Simulation summary

monoclinic ZrO2, vanadium substitutional on Zr, charge -2, spin 3/2, about C1 symmetry, nucleus: Zr with 7 O at 2.03 to 2.28 Å, 3.14 Å from the atom with the most spin
functional: DD-PBE0 on HSE06 geometries
remark: hardly checked against measurements for such a metal; the isotropic part lacks core polarization
b(⁹¹Zr) (axial hf coupling, A∥ = a + 2b): -0.17 MHz